Computed values

Q: What does PBEsol give for orthorhombic Pd2GeIn (C222, #21) (under 2.5 GPa)?
A: The density of states N(E) averaged over approximately EF ± 0.2 eV is 0.475 states/eV per atom and the mean Fermi velocity ⟨vF⟩ is 5.895 10⁵ m/s.

Task: estimate the AM05 result for cubic AlCu (Pm-3m, #221).
Answer: density of states N(E) averaged over approximately EF ± 0.2 eV 0.322 states/eV per atom and mean Fermi velocity ⟨vF⟩ 8.848 10⁵ m/s